Task: estimate the r2SCAN result for AgZn3 in P-6m2.
Answer: signed spin polarisation of the current (majority +, minority −) 0.00 %, lowest plasma frequency ωp along any direction 7.79 eV, largest principal value of the plasma frequency tensor 8.30 eV, ρ × λ 10.5 10⁻¹⁶ Ω m², ρλ along the best axis 10.3 10⁻¹⁶ Ω m² and highest ρλ among the transport axes 11.0 10⁻¹⁶ Ω m²

Q: What does phonons alone in r2SCAN, at 300 K give for Y2AlGe2 in P4/mbm (spin-orbit: if heavy)?
A: The phonon-limited electrical resistivity at 300 K (r2SCAN, including any spin-orbit correction) is 56.49 micro-ohm cm and the r2SCAN electron mean free path at 300 K, including any spin-orbit correction is 4.9 nm.

Task: estimate the PBEsol, with HSE06's band energies result for TmTh2Pt2AgSn3 in P3m1 (carriers: holes).
Answer: hole mobility along the highest-mobility axis (full matrix elements) 470 cm2/V·s, basal-plane hole mobility (tetragonal, trigonal or hexagonal crystal) 470 cm2/V·s, weighted hole mobility μ(m*_DOS/me)^(3/2) 270 cm2/V·s, hole momentum relaxation time 96 fs, thermopower magnitude at a hole density of 10¹⁸ cm⁻³ from the same model 430 uV/K and hole density-of-states effective mass (HSE06 bands) 0.78 m₀

Task: estimate the r2SCAN result for a (211)-oriented surface of Pd16Se7 in I-43m (remark: perhaps lowered by a distortion).
Answer: surface energy γ 0.9 J m-2